Simulation summary

surface reaction NiI(ads) → Ni(ads) + I(ads) on Si-terminated NiSi₂(111) | optB88-vdW//rev-vdW-DF2 (remark: this method puts whole depositions too far uphill) | reaction energy for separately adsorbed reactants and products 0.04 eV
the reaction HCHO* → CH2* + O* on Sc/Si-terminated ScSi(010) (axes c < a < b) | RPBE//rev-vdW-DF2 (remark: not checked against measurements; the program warned about an electronic state) | reaction energy for separately adsorbed reactants and products -0.53 eV
Si(100)-(2×1):H with one H per dimer atom, reaction Ge2H6 → GeH2(GeH3)* + H* (opening one of the surface's Si-Si bonds), 1.18 nm² supercell | HSE06-D3(BJ)//r2SCAN+rVV10 (remark: not checked against measurements) | reaction energy from the separated reactants to the adsorbed products -0.68 eV
β-Si₃N₄(0001) terminated with 6.0 NH₂ and 6.0 NH groups per nm², reaction N-SiH(NMe2)2* + H → N-Si(NMe2)2* + H2 (hydrogen abstraction by a radical; following N-H* + SiH(NMe2)3 → N-SiH(NMe2)2* + HNMe2; the grafted Si is bonded to one NH of the surface), 1.50 nm² surface cell | ωB97M-V//r2SCAN+rVV10 with a CCSD(T) cluster correction (remark: not checked against measurements) | overall reaction energy, from separated reactants to separated products -0.40 eV | reaction energy from separated reactants to adsorbed products, before desorption -0.46 eV | desorption energy of the gaseous product 0.06 eV
reaction cyclo[C(C(C)(CH2))CHCHC(CO)CHCH]* → cyclo[C(C(C)(CH2))CHCHCCHCH]* + CO* on Ru(10-11) | optB88-vdW//rev-vdW-DF2 (remark: not checked against measurements) | reaction energy for separately adsorbed reactants and products 0.12 eV
elementary step *Al(CH₃CH(CH₂)CH₃)3Cl → *Al(CH₃CH(CH₂)CH₃)3 + *Cl over the Al-terminated RuAl (100) facet | optB88-vdW//rev-vdW-DF2 (remark: this method puts whole depositions too far uphill) | reaction energy for separately adsorbed reactants and products 0.13 eV
decomposition of chemisorbed or physisorbed Al(CH₃)Cl to surface-bound Al(CH₃) and Cl on Al/Ir-terminated IrAl(110) | RPBE//rev-vdW-DF2 (remark: this method puts whole depositions too far uphill) | reaction energy for separately adsorbed reactants and products 0.16 eV
amorphous Al2SiO5, reaction Si-O + H2O → Si-OH + H-O of one molecule with one Si-O bond, at one 1.57 Å bond picked for a low transition state, with the attacked Si bonded to 4 O, and the leaving O to 1 Si and 1 Al at an angle of 147° to the bond | r2SCAN+rVV10 (remark: this method missed its lab check on reaction energies; a learned potential made the glass; other bonds change too; the search is unsure in glasses with a metal; the attacked bond doesn't fully break) | energy of reaction from the separated gas molecule and glass, negative when energetically favored -0.58 eV